monoclinic hafnium oxide, Ca_Hf defect | PBE0 (remark: the host may rearrange around Ca_Hf(0)) | metastable ε(0/-1) − E_v 1.93 eV